## TiMo3Ge8 (Pm, No. 6)
r²SCAN results
average nearest-neighbor distance around Ti (CN = 9): 2.712 Å
average nearest-neighbor distance around Mo (CN = 9): 2.682 Å